First-principles data

compound, symmetry, case, theory, remark, E_f [eV]
C49 hafnium disilicide, -, "neutral V(Si) (next to 4 Hf and 4 Si), 30-atom cell, Si-rich", r2SCAN, -, 1.5
WMoS4, P-3m1, "neutral W interstitial, 36-atom cell, from the pure elements", rVV10, -, 5.4
Mg2Sb2Sr, P-3m1, "neutral V(Sr), 30-atom cell, from the pure elements", MACE-MPA-0 (machine-learned potential), -, 3.6
Cd6SSe5, P3m1, "neutral V(Cd) (site 6 of 6), 36-atom cell, from the pure elements", PBE+D3, doubtful: it includes the strain energy of another functional's geometry, 3.2
Cs2I3Rb, I4/mmm, "neutral Rb(Cs), 30-atom cell, from the pure elements", PBE, doubtful: it includes the strain energy of another functional's geometry, 0.0
Cu4Ge2Hf3, P-62m, "neutral V(Hf), 27-atom cell, from the pure elements", LAK, doubtful: it includes the strain energy of another functional's geometry, 2.1
GeHfTe4, Cmc2_1, "neutral V(Te) (site 2 of 4), 36-atom cell, from the pure elements", r2SCAN+rVV10, doubtful: it includes the strain energy of another functional's geometry, 0.5
hafnium(IV) chloride, P-1, "neutral V(Cl) (2-fold site), 30-atom cell, Cl-rich", LDA, -, 4.8
CCaFKO3, P-6m2, "neutral V(O), 28-atom cell, from the pure elements", MACE-MPA-0 (machine-learned potential), -, 4.4
GaAl2BAs4, Pm, "neutral As vacancy (site 4 of 4), 32-atom cell, from the pure elements", r2SCAN, -, 3.5
ordered MoSe1.5Te0.5, P3m1, "neutral V(Mo) (next to 3 Se and 3 Te), 24-atom cell, from the pure elements", LDA, doubtful: it includes the strain energy of another functional's geometry, 4.0
In3NPAs, P3m1, "neutral P-on-N antisite, 24-atom cell, from the pure elements", PBE, -, -1.6
ordered Ga0.8Al0.2As0.4Sb0.6, R3m, "neutral V(Ga) (site 1 of 4), 30-atom cell, from the pure elements", r2SCAN, doubtful: it includes the strain energy of another functional's geometry, 3.2
ordered WS0.5Se1.5, P-6m2, "neutral Se(S), 36-atom cell, from the pure elements", PBE+D3(BJ), -, 0.5
CSi7, P1, "neutral V(Si) (site 6 of 7), under -0.75% of biaxial strain in the (001) plane (on the ordered crystal's own axes), 32-atom cell, C-rich", LDA, doubtful: it includes the strain energy of another functional's geometry, 2.7
C6Si5Sn, P3m1, "neutral V(C) (site 3 of 6), 48-atom cell, from the pure elements", PBEsol, -, 3.7